Simulation summary

Formula  Space group  Case  Theory  Remark  Result
clean Ag(111)  -  ordered monolayer of the thiol C12H26S (R-SH → RS* + ½ H2, R = dodecyl), surface density 3.97 molecules per nm², 2 in each cell  rev-vdW-DF2  not checked against measurements  work function of the unfunctionalized surface 4.80 eV
gas-phase dissociative electron attachment e⁻ + Cu(OH)(Me-amd) → Cu(Me-amd)⁻ (rearranged) + OH  -  Me-amd: N,N'-dimethylacetamidinato  ωB97M-V//ωB97X-D3(BJ)  not checked against measurements; the double hybrid and the other functionals disagree  thermodynamic threshold (T = 0 K) 2.36 eV
zinc-blende SiGe  F-43m  P on Si's site next to interstitial H, an ordered alloy, charge 0, C3v symmetry, local vibrational mode: the 2nd highest of 2, a bend or wag of H across its bond to P, 2-fold degenerate  PBEsol at r²SCAN's lattice  may depend on the cell's size and k-points  vibrational frequency in the harmonic approximation 808 cm^-1
α-cristobalite SiO₂(101) surface with 4.9 single silanols/nm²  -  etch step (*O)3Si(CH3) + H(g) → (*O)3Si(CH2•) + H2(g) (H• taking H), simulation cell of 1.63 nm²  r²SCAN+rVV10  -  barrier ZPE correction (referenced to the adsorbed initial state) -0.08 eV; ΔZPE (separated reactants → TS) -0.05 eV; ZPE correction to E_ads (before reaction) 0.03 eV; zero-point energy correction to the reaction energy from separated reactants to separated products -0.10 eV